First-principles data

| crystal | symmetry | method | remark | mixing energy relative to BaMgAg and SrMgAg in the I4/mmm structure [meV atom⁻¹] |
|---|---|---|---|---|
| Ag2 Ba1 Mg2 Sr1 | Fmm2 | r2SCAN+rVV10 | doubtful: it includes the strain energy of another functional's geometry | 0.749 |